First-principles data

1. second reaction intermediate (IM2) in the aqueous-phase Ga–P scission of the GaP model cluster Ga(OH)2(H2O)-PH2 by H3PO4, 4 further explicit waters, etchant at 1 mol/L, a path on which the metal first binds the new group; at this point: with the bond whole and a new group other than water on the metal: B3LYP-D4/C-PCM Ga(central)–P(leaving) bond length 2.419 Å